Task: estimate the r²SCAN result for Bi at the Σ7 (321)[-111] symmetric tilt grain boundary in fcc Cu (substituting for Cu 1.8 Å from the boundary plane, one solute atom per 0.96 nm²) (remark: this method missed its lab check).
Answer: solute binding energy relative to a substitutional site in bulk Cu, negative if bound -0.74 eV